Formula	Space group	Case	Theory	Remark	Result
tetragonal AgAl	P4/nmm, no. 129	-	DFT (PBEsol)	-	DOS within ~0.2 eV of E_F 0.251 states/eV per atom; avg. Fermi velocity v_F 9.702 10⁵ m/s
rhombohedral Ge2TaV	R-3m, no. 166	-	TPSS	not the ground state	DOS within ~0.2 eV of E_F 1.043 states/eV per atom; avg. Fermi velocity v_F 2.182 10⁵ m/s; electron spin polarization in an energy window around E_F 41.86 %; largest local magnetic moment (spin contribution) 1.169 μB
CuPt-type AsGa2Sb	-	-1.5% uniaxial strain along [0001], other dimensions held	DFT (PBEsol)	-	DOS within ~0.2 eV of E_F 0.028 states/eV per atom; strain energy 2.404 meV atom⁻¹; stress along the uniaxial loading direction (positive for tension) -1.871 GPa
tetragonal BrCdI2K	P4/mmm, no. 123	-	AM05	doubtful	DOS within ~0.2 eV of E_F 0.032 states/eV per atom